Relaxed structures from a DFT study of the gas-phase protolysis Al(C2H5)3 + CH3CH2OH → Al(CH3CH2O)(C2H5)2 + C2H6

They can include metastable forms and fragments. Learned potentials proposed many of the starting structures.

A free molecule (1 Al, 6 C, 15 H and 1 O atoms, singlet), relaxed in ωB97X-D3(BJ):
23
pbc="F F F"
Al -0.358 0.194 -0.116
C -0.681 1.456 -1.566
H -0.175 2.408 -1.314
H -1.758 1.715 -1.564
C -0.251 0.974 -2.959
H -0.771 0.044 -3.242
H -0.455 1.72 -3.746
H 0.827 0.747 -2.992
C -0.778 0.554 1.761
H 0.134 0.397 2.368
H -1.486 -0.215 2.122
C -1.349 1.959 2.013
H -1.583 2.139 3.076
H -0.644 2.747 1.699
H -2.279 2.128 1.444
C 2.211 -2.402 0.511
H 2.536 -1.488 1.036
H 2.743 -2.45 -0.452
H 2.508 -3.272 1.119
C 0.706 -2.384 0.284
H 0.184 -2.34 1.261
H 0.392 -3.326 -0.202
O 0.326 -1.306 -0.542

The reactants' complex (1 Al, 8 C, 21 H and 1 O atoms, singlet), relaxed in ωB97X-D3(BJ):
31
pbc="F F F"
Al 0.899 -0.113 -0.53
C 2.321 0.654 0.607
H 3.292 0.499 0.098
H 2.219 1.755 0.672
C 2.383 0.049 2.018
H 3.207 0.453 2.633
H 2.517 -1.046 1.981
H 1.448 0.226 2.578
C 0.307 0.933 -2.105
H 1.121 0.922 -2.855
H 0.186 2.003 -1.845
C -0.98 0.402 -2.755
H -1.835 0.412 -2.052
H -1.301 0.981 -3.64
H -0.863 -0.645 -3.082
C 0.77 -2.087 -0.719
H 1.097 -2.344 -1.744
H 1.495 -2.587 -0.052
C -0.626 -2.689 -0.482
H -0.684 -3.769 -0.703
H -0.942 -2.584 0.573
H -1.398 -2.207 -1.111
C -2.154 1.45 2.104
H -2.516 2.472 2.293
H -1.648 1.085 3.01
H -3.034 0.814 1.911
C -1.206 1.45 0.922
H -1.688 1.817 0.001
H -0.319 2.07 1.111
O -0.68 0.126 0.678
H -1.389 -0.503 0.485
